First-principles data

gaseous Sn(SH)⁻, triplet, anion of: (sulfanyl)tin
functional: PBE0-D3(BJ)//ωB97X-D3(BJ)
remark: the singlet is spin-contaminated, so the true gap is probably about twice this
E(singlet) − E(triplet): 0.20 eV

gaseous CoCl(CO)2, name: dicarbonylchlorocobalt
functional: PBE0-D3(BJ)//ωB97X-D3(BJ)
remark: the singlet is spin-contaminated, so the true gap is probably about twice this
E(singlet) − E(triplet): 0.52 eV

gaseous Ru(CO), name: carbonylruthenium
functional: r²SCAN-D4//ωB97X-D3(BJ)
remark: the singlet is spin-contaminated, so the true gap is probably about twice this
E(singlet) − E(triplet): 0.36 eV

gaseous IrF2Cl2⁻, triplet, anion of: dichlorodifluoroiridium
functional: PBE0-D3(BJ)//ωB97X-D3(BJ)
remark: the singlet is spin-contaminated, so the true gap is probably about twice this
E(singlet) − E(triplet): 0.36 eV

gaseous RhBr4⁻, triplet, anion of: rhodium tetrabromide
functional: ωB97M-V//ωB97X-D3(BJ)
remark: a ground state's spin is unsure
E(singlet) − E(triplet): 0.10 eV

gaseous Rh(PH3)⁻, triplet, anion of: (phosphine)rhodium
functional: ωB97M-V//ωB97X-D3(BJ)
remark: the singlet is spin-contaminated, so the true gap is probably about twice this; a ground state's spin is unsure; more diffuse functions might bind the anion more
E(singlet) − E(triplet): 0.04 eV

gaseous RhF2⁻, triplet, anion of: rhodium difluoride
functional: B2GP-PLYP-D3(BJ)//ωB97X-D3(BJ)
remark: the singlet is spin-contaminated, so the true gap is probably about twice this
E(singlet) − E(triplet): 0.59 eV

gaseous RuMeF2⁻, triplet, anion of: difluoro(methyl)ruthenium
functional: B2GP-PLYP-D3(BJ)//ωB97X-D3(BJ)
remark: the singlet is spin-contaminated, so the true gap is probably about twice this
E(singlet) − E(triplet): 0.45 eV

gaseous MoCl2Br⁺, triplet, cation of: bromodichloromolybdenum
functional: B2GP-PLYP-D3(BJ)//ωB97X-D3(BJ)
remark: the singlet is spin-contaminated, so the true gap is probably about twice this
E(singlet) − E(triplet): 0.25 eV

gaseous NiHI, name: hydridoiodonickel
functional: ωB97M-V//ωB97X-D3(BJ)
remark: the singlet is spin-contaminated, so the true gap may differ much
E(singlet) − E(triplet): 0.48 eV

gaseous WSCl⁻, triplet, anion of: chlorosulfidotungsten
functional: r²SCAN-D4//ωB97X-D3(BJ)
remark: the singlet is spin-contaminated, so the true gap is probably about twice this; a ground state's spin is unsure
E(singlet) − E(triplet): -0.09 eV

gaseous TaCl(OEt)⁺, triplet, cation of: chloro(ethoxo)tantalum
functional: PBE0-D3(BJ)//ωB97X-D3(BJ)
remark: the singlet is spin-contaminated, so the true gap is probably about twice this; a ground state's spin is unsure
E(singlet) − E(triplet): 0.15 eV

gaseous WCp(CO)2⁻, triplet, anion of: dicarbonyl(cyclopentadienyl)tungsten
functional: ωB97M-V//ωB97X-D3(BJ)
remark: a ground state's spin is unsure
E(singlet) − E(triplet): 0.01 eV

gaseous WCl2Br2, name: dibromodichlorotungsten
functional: ωB97M-V//ωB97X-D3(BJ)
remark: the singlet is spin-contaminated, so the true gap is probably about twice this
E(singlet) − E(triplet): 0.31 eV

gaseous NClBr⁻, triplet, in loosely held pieces, anion of: bromochloronitrogen
functional: ωB97M-V//ωB97X-D3(BJ)
E(singlet) − E(triplet): 0.34 eV

gaseous VOBr2⁻, triplet, anion of: dibromooxovanadium
functional: ωB97M-V//ωB97X-D3(BJ)
remark: the singlet is spin-contaminated, so the true gap is probably about twice this
E(singlet) − E(triplet): 0.35 eV

gaseous Ir(OMe)2⁻, triplet, anion of: dimethoxoiridium
functional: PBE0-D3(BJ)//ωB97X-D3(BJ)
remark: the singlet is spin-contaminated, so the true gap is probably about twice this
E(singlet) − E(triplet): 0.20 eV

gaseous CI⁻, triplet, anion of: iodomethylidyne radical
functional: PBE0-D3(BJ)//ωB97X-D3(BJ)
remark: the singlet is spin-contaminated, so the true gap is probably about twice this
E(singlet) − E(triplet): 0.35 eV

gaseous Ti(OEt)2, name: diethoxotitanium
functional: r²SCAN-D4//ωB97X-D3(BJ)
remark: the singlet is spin-contaminated, so the true gap is probably about twice this
E(singlet) − E(triplet): 0.42 eV

gaseous Rh(O)H2⁺, triplet, rearranged, cation of: dihydridooxorhodium
functional: ωB97M-V//ωB97X-D3(BJ)
remark: the singlet is spin-contaminated, so the true gap is probably about twice this
E(singlet) − E(triplet): 0.37 eV

gaseous IrCl2⁻, triplet, anion of: iridium dichloride
functional: ωB97M-V//ωB97X-D3(BJ)
remark: the singlet is spin-contaminated, so the true gap is probably about twice this
E(singlet) − E(triplet): 0.40 eV

gaseous NbBr3, name: niobium tribromide
functional: PBE0-D3(BJ)//ωB97X-D3(BJ)
remark: the singlet is spin-contaminated, so the true gap is probably about twice this
E(singlet) − E(triplet): 0.25 eV

gaseous WI3⁺, triplet, cation of: tungsten triiodide
functional: r²SCAN-D4//ωB97X-D3(BJ)
remark: the singlet is spin-contaminated, so the true gap may differ much; a ground state's spin is unsure
E(singlet) − E(triplet): 0.13 eV

gaseous MoCl4Br⁻, triplet, anion of: bromotetrachloromolybdenum
functional: B2GP-PLYP-D3(BJ)//ωB97X-D3(BJ)
remark: the singlet is spin-contaminated, so the true gap is probably about twice this
E(singlet) − E(triplet): 0.37 eV

gaseous WOBr2, name: dibromooxotungsten
functional: r²SCAN-D4//ωB97X-D3(BJ)
remark: the singlet is spin-contaminated, so the true gap may differ much; a ground state's spin is unsure
E(singlet) − E(triplet): 0.05 eV

gaseous PtF2, name: platinum difluoride
functional: PBE0-D3(BJ)//ωB97X-D3(BJ)
remark: the singlet is spin-contaminated, so the true gap is probably about twice this
E(singlet) − E(triplet): 0.35 eV

gaseous Ta(NEtMe)2⁻, triplet, anion of: bis(ethylmethylamido)tantalum
functional: PBE0-D3(BJ)//ωB97X-D3(BJ)
remark: the singlet is spin-contaminated, so the true gap is probably about twice this; a ground state's spin is unsure
E(singlet) − E(triplet): 0.20 eV

gaseous Zr(SH)⁺, triplet, cation of: (sulfanyl)zirconium
functional: r²SCAN-D4//ωB97X-D3(BJ)
remark: the singlet is spin-contaminated, so the true gap is probably about twice this
E(singlet) − E(triplet): 0.24 eV

gaseous MoCl3(OEt), name: trichloro(ethoxo)molybdenum
functional: r²SCAN-D4//ωB97X-D3(BJ)
remark: the singlet is spin-contaminated, so the true gap is probably about twice this
E(singlet) − E(triplet): 0.39 eV

gaseous WH2F⁺, triplet, cation of: fluorodihydridotungsten
functional: PBE0-D3(BJ)//ωB97X-D3(BJ)
remark: the singlet is spin-contaminated, so the true gap is probably about twice this
E(singlet) − E(triplet): 0.40 eV

gaseous VO2⁻, triplet, anion of: vanadium dioxide
functional: PBE0-D3(BJ)//ωB97X-D3(BJ)
remark: the singlet is spin-contaminated, so the true gap is probably about twice this
E(singlet) − E(triplet): 0.31 eV

gaseous ReO2⁺, triplet, cation of: rhenium dioxide
functional: PBE0-D3(BJ)//ωB97X-D3(BJ)
remark: the singlet is spin-contaminated, so the true gap may differ much; a ground state's spin is unsure
E(singlet) − E(triplet): 0.15 eV